Computed values

According to PBEsol, the neutral point defect Pb_Si in a sheet of Pb3SiC2 (supercell size: 24 atoms) has a separation of the outermost nuclei along the surface normal of 9.665 Å, an average outward displacement of the defect's nearest neighbors of 0.167 Å and a largest atomic shift in the host crystal of 0.714 Å.